K2PtF6 (space group P-3m1) was studied in r2SCAN, where its low-frequency dielectric constant equals 6.0. MgBeTe2 (space group P-4m2, no. 115) was studied in r2SCAN+rVV10 and r2SCAN, where its elastic constant C11 equals 83.6 GPa, its elastic constant C12 equals 19.0 GPa, its elastic constant C13 equals 37.5 GPa, its elastic constant C33 equals 79.8 GPa, its elastic constant C44 equals 24.8 GPa and its elastic constant C66 equals 12.9 GPa. Conduction-band electrons in SrCu2O2 (space group I41/amd, no. 141) was studied in PBEsol on HSE06 bands with spin–orbit coupling, where its drift mobility along the a axis at 300 K equals 130 cm²/Vs and its drift mobility along the c axis at 300 K equals 120 cm²/Vs. La2Al2GeS8 (space group Cmc21, no. 36) (evaluated at temperature T = 300 K) was studied in r2SCAN, where its phonon frequency below which 50% of the heat is carried equals 37 cm^-1 and its phonon frequency below which 90% of the heat is carried equals 119 cm^-1. Holes in Ag2GaAlO4 (space group P-3m1) was studied in r2SCAN with spin–orbit coupling, where its 900 K Seebeck coefficient when doped to 1e+18 carriers per cubic centimeter equals 863 uV/K, its 900 K Seebeck coefficient when doped to 1e+19 carriers per cubic centimeter equals 671 uV/K, its 900 K Seebeck coefficient when doped to 1e+20 carriers per cubic centimeter equals 472 uV/K and its 900 K Seebeck coefficient when doped to 1e+21 carriers per cubic centimeter equals 273 uV/K. CsZn4As3 (space group P4/mmm, no. 123) (evaluated at temperature T = 300 K) was studied in r2SCAN, where its median velocity of phonons carrying heat along the best-conducting direction equals 1.5 km/s and its median relaxation time τ of the heat carriers in the direction of maximum thermal conductivity equals 5.4 ps. Within r2SCAN, AuSbO4 (space group Cc, no. 9) (evaluated at temperature T = 300 K) is found to have an intragranular κ_lat along the a axis (grain size 100 nm) of 5.1 W/(m·K), a b-axis lattice thermal conductivity of a single 100 nm grain of 4.2 W/(m·K) and a lattice thermal conductivity along the c axis within a single 100 nm grain of 8.4 W/(m·K). Within r2SCAN+U, Lu2Co(SO4)2(TeO3)2 (space group P-1, no. 2) is found to have a F_vib including zero-point energy at 50 K of 79 meV per atom, a F_vib including zero-point energy at 100 K of 77 meV per atom, a F_vib including zero-point energy at 200 K of 66 meV per atom, a F_vib including zero-point energy at 298 K of 49 meV per atom, a F_vib including zero-point energy at 600 K of -39 meV per atom and a F_vib including zero-point energy at 1000 K of -208 meV per atom.